VSe (#194), in the VP lattice; DFT (PBEsol); density of states N(E) averaged over approximately EF ± 0.2 eV: 0.665 states/eV per atom; mean carrier speed at the Fermi energy: 4.016 10⁵ m/s; polarization-averaged intraband plasma energy: 5.009 eV; Drude plasma frequency for light polarized in the basal plane: 4.516 eV; c-axis Drude plasma frequency: 5.871 eV; direction-averaged resistivity scaling figure of merit (ρ0λ): 9.112 10⁻¹⁶ Ω m²
ScAg2Ga (#225); DFT (PBEsol); density of states N(E) averaged over approximately EF ± 0.2 eV: 0.364 states/eV per atom; mean carrier speed at the Fermi energy: 6.392 10⁵ m/s; GH: 21.34 GPa; VRH Young's modulus: 59.97 GPa; elastic stiffness c11: 110.5 GPa; elastic stiffness c12: 103.1 GPa
ZrWSi2 (#187); optB88-vdW; density of states N(E) averaged over approximately EF ± 0.2 eV: 0.776 states/eV per atom; mean carrier speed at the Fermi energy: 4.004 10⁵ m/s
Ni2TlS2 (#139); DFT (PBE); density of states N(E) averaged over approximately EF ± 0.2 eV: 0.962 states/eV per atom
MoCu (#123); DFT (r2SCAN); density of states N(E) averaged over approximately EF ± 0.2 eV: 0.672 states/eV per atom; mean carrier speed at the Fermi energy: 5.949 10⁵ m/s
Ti2PtAl (#123); DFT (r2SCAN); density of states N(E) averaged over approximately EF ± 0.2 eV: 1.021 states/eV per atom; mean carrier speed at the Fermi energy: 3.377 10⁵ m/s
Li2IrGa (F-43m); optB88-vdW; density of states N(E) averaged over approximately EF ± 0.2 eV: 0.294 states/eV per atom; mean carrier speed at the Fermi energy: 8.163 10⁵ m/s
β-LiAl (#227); DFT (PBEsol); density of states N(E) averaged over approximately EF ± 0.2 eV: 0.180 states/eV per atom; mean carrier speed at the Fermi energy: 5.512 10⁵ m/s; polarization-averaged intraband plasma energy: 3.063 eV; direction-averaged resistivity scaling figure of merit (ρ0λ): 30.48 10⁻¹⁶ Ω m²
LaIrSi3 (#107), +1% (001) biaxial strain; DFT (r2SCAN); density of states N(E) averaged over approximately EF ± 0.2 eV: 0.313 states/eV per atom; strain energy: 2.615 meV per atom; avg. in-plane stress (+ = tension): 2.264 GPa
Pd2AgSn (P-6m2); r²SCAN+rVV10+SOC; density of states N(E) averaged over approximately EF ± 0.2 eV: 0.340 states/eV per atom; mean carrier speed at the Fermi energy: 7.000 10⁵ m/s
SnSb (#107); LDA (VWN); density of states N(E) averaged over approximately EF ± 0.2 eV: 0.353 states/eV per atom; mean carrier speed at the Fermi energy: 12.31 10⁵ m/s
CuRu3 (#187); DFT (LDA); density of states N(E) averaged over approximately EF ± 0.2 eV: 0.694 states/eV per atom; mean carrier speed at the Fermi energy: 5.314 10⁵ m/s
TaMoN2 (P-6m2); DFT (LDA); density of states N(E) averaged over approximately EF ± 0.2 eV: 0.442 states/eV per atom; mean carrier speed at the Fermi energy: 4.911 10⁵ m/s
YB2 (I4/mmm), on the lattice of YC2; DFT (PBE); density of states N(E) averaged over approximately EF ± 0.2 eV: 0.461 states/eV per atom; mean carrier speed at the Fermi energy: 6.003 10⁵ m/s
TaNbMoP3 (#156); DFT (PBE); density of states N(E) averaged over approximately EF ± 0.2 eV: 0.406 states/eV per atom
Sn2ZnO3 (#164); DFT (r2SCAN); density of states N(E) averaged over approximately EF ± 0.2 eV: 0.127 states/eV per atom
TaNi2Ga (Fm-3m); DFT (r2SCAN); density of states N(E) averaged over approximately EF ± 0.2 eV: 0.503 states/eV per atom; mean carrier speed at the Fermi energy: 3.993 10⁵ m/s
α-Pt2Si, -3% (001) biaxial strain; DFT (PBEsol); density of states N(E) averaged over approximately EF ± 0.2 eV: 0.242 states/eV per atom; mean carrier speed at the Fermi energy: 11.69 10⁵ m/s; polarization-averaged intraband plasma energy: 7.867 eV; Drude plasma frequency for light polarized in the basal plane: 6.845 eV; c-axis Drude plasma frequency: 9.589 eV; direction-averaged resistivity scaling figure of merit (ρ0λ): 9.758 10⁻¹⁶ Ω m²
TiN, uniaxial strain ε = +3.6% along [001]; DFT (PBEsol); density of states N(E) averaged over approximately EF ± 0.2 eV: 0.416 states/eV per atom; mean carrier speed at the Fermi energy: 7.089 10⁵ m/s; polarization-averaged intraband plasma energy: 7.775 eV; Drude plasma frequency for light polarized in the basal plane: 7.902 eV; c-axis Drude plasma frequency: 7.515 eV; direction-averaged resistivity scaling figure of merit (ρ0λ): 5.980 10⁻¹⁶ Ω m²; vs experiment: unstrained TiN (Fm-3m): plasma energy = 7 eV
B2 HfRu (#221); DFT (r2SCAN); density of states N(E) averaged over approximately EF ± 0.2 eV: 0.180 states/eV per atom; mean carrier speed at the Fermi energy: 7.879 10⁵ m/s
ZrTiC (R3m); DFT (PBE); density of states N(E) averaged over approximately EF ± 0.2 eV: 0.565 states/eV per atom; mean carrier speed at the Fermi energy: 3.160 10⁵ m/s
B2 TiOs; DFT (PBE); density of states N(E) averaged over approximately EF ± 0.2 eV: 0.191 states/eV per atom; mean carrier speed at the Fermi energy: 7.427 10⁵ m/s
HfMoSi (P3m1); DFT (LDA); density of states N(E) averaged over approximately EF ± 0.2 eV: 0.516 states/eV per atom; mean carrier speed at the Fermi energy: 4.443 10⁵ m/s
alpha-NiS (P63/mmc), -2.4% uniaxial strain along [1-100], other dimensions held; DFT (LDA); density of states N(E) averaged over approximately EF ± 0.2 eV: 0.574 states/eV per atom; strain energy: 5.590 meV per atom; uniaxial normal stress (compression negative): -5.776 GPa
CrB-type NbB; DFT (PBEsol); density of states N(E) averaged over approximately EF ± 0.2 eV: 0.234 states/eV per atom; mean carrier speed at the Fermi energy: 5.955 10⁵ m/s; polarization-averaged intraband plasma energy: 4.889 eV; direction-averaged resistivity scaling figure of merit (ρ0λ): 13.92 10⁻¹⁶ Ω m²
A15 V3Ge (#223); MS2; density of states N(E) averaged over approximately EF ± 0.2 eV: 1.321 states/eV per atom
hcp Hf, at p = 6 GPa; DFT (LDA); density of states N(E) averaged over approximately EF ± 0.2 eV: 0.791 states/eV per atom; mean carrier speed at the Fermi energy: 3.402 10⁵ m/s
cubic ReO3, -1% (111) biaxial strain; DFT (PBEsol) (remark: doubtful); density of states N(E) averaged over approximately EF ± 0.2 eV: 0.213 states/eV per atom
VZrTi2N4 (#123); DFT (r2SCAN); density of states N(E) averaged over approximately EF ± 0.2 eV: 0.500 states/eV per atom
Zr2Ni (I4/mcm); DFT (LDA); density of states N(E) averaged over approximately EF ± 0.2 eV: 0.983 states/eV per atom
MgGeAs2 (P3m1); DFT (PBE); density of states N(E) averaged over approximately EF ± 0.2 eV: 0.255 states/eV per atom; mean carrier speed at the Fermi energy: 2.557 10⁵ m/s
CdSe (#194); DFT (PBE) (remark: doubtful); density of states N(E) averaged over approximately EF ± 0.2 eV: 0.020 states/eV per atom